Task: estimate the TM result for the neutral iron vacancy (V_Fe) in BaFeSi3 (I4mm) (25-atom host supercell, chemical potentials taken from the elemental phases) (remark: doubtful: it includes the strain energy of another functional's geometry).
Answer: energy of formation -0.27 eV

Q: What does r²SCAN+SOC give for a neutral Ga vacancy in TiNb2Ga4 (I4/mmm) (28-atom cell, from the pure elements)?
A: The energy of formation is 2.60 eV.

Q: What does DFT (PBEsol) give for the neutral titanium vacancy (V_Ti) (site 2 of 3) in HfTi5N4 (P-1) (30-atom host supercell, chemical potentials taken from the elemental phases)?
A: The energy of formation is 3.35 eV.

Q: What does vdW-DF3-opt2 give for the neutral germanium vacancy (V_Ge) in LaGaGe (P3m1) (24-atom host supercell, chemical potentials taken from the elemental phases)?
A: The energy of formation is 1.64 eV.

Q: What does r²SCAN+rVV10+SOC give for a neutral Zn vacancy (4-fold site) in Zn2GeSiN4 (Pm) (32-atom cell, from the pure elements)?
A: The energy of formation is 4.64 eV.

Task: estimate the r²SCAN+D3(BJ) result for the neutral antimony vacancy (V_Sb) in BaZnBiSb (C2/m) (32-atom host supercell, chemical potentials taken from the elemental phases).
Answer: energy of formation 2.37 eV

Task: estimate the DFT (r2SCAN) result for the neutral manganese vacancy (V_Mn) in MnZn2O3 (Cc) (36-atom host supercell, chemical potentials taken from the elemental phases).
Answer: energy of formation 4.23 eV

Q: What does GAM give for the neutral rubidium vacancy (V_Rb) (4-fold site) in Rb3NiO2 (P41212) (24-atom host supercell, chemical potentials taken from the elemental phases) (remark: doubtful: it includes the strain energy of another functional's geometry)?
A: The energy of formation is -0.19 eV.

Q: What does SCAN+rVV10 give for the neutral calcium vacancy (V_Ca) (site 2 of 2) in Ca3Pd4Al4 (I-42m) (33-atom host supercell, chemical potentials taken from the elemental phases) (remark: doubtful: it includes the strain energy of another functional's geometry)?
A: The energy of formation is 2.98 eV.

Task: estimate the MACE-MPA-0 (machine-learned potential) result for a neutral Si vacancy (3-fold site) in CaLa2Cu4Si4 (Immm) (33-atom cell, from the pure elements).
Answer: energy of formation 2.17 eV

Task: estimate the DFT (PBEsol) result for a neutral lithium interstitial (Li_i) in MgZn3Si2O8 (C2) (28-atom host supercell, chemical potentials taken from the elemental phases).
Answer: energy of formation 0.91 eV

Task: estimate the SevenNet-0+D3(BJ) (machine-learned potential) result for a neutral O vacancy (4-fold site) in CaBi2ZrO6 (R3) (30-atom cell, from the pure elements).
Answer: energy of formation 4.57 eV

Task: estimate the DFT (PBEsol) result for the neutral silicon vacancy (V_Si) (10-fold site) in Mn6B2Si (Immm) (36-atom host supercell, chemical potentials taken from the elemental phases) (remark: doubtful: the cells may be in different spin or electronic states, so their differences needn't come from the stated change).
Answer: energy of formation 2.13 eV

Q: What does vdW-DF3-opt1 give for a neutral nitrogen interstitial (N_i) in HfTi3C2 (P63/mmc) (48-atom host supercell, chemical potentials taken from the elemental phases) (remark: doubtful: it includes the strain energy of another functional's geometry)?
A: The energy of formation is -4.16 eV.

Q: What does PET-OMat-S (machine-learned potential) give for a neutral Ag-on-Ga antisite in BaMg2AgGa (I4mm) (25-atom cell, from the pure elements) (remark: doubtful: it relaxed to a cell whose proportions differ from the given one's by over 8%)?
A: The energy of formation is 0.01 eV.

Q: What does SevenNet-0 (machine-learned potential) give for a neutral Ca interstitial in CaZn (Cmcm) (24-atom cell, Ca-rich) (remark: doubtful: it relaxed to a cell whose proportions differ from the given one's by over 8%)?
A: The energy of formation is 1.69 eV.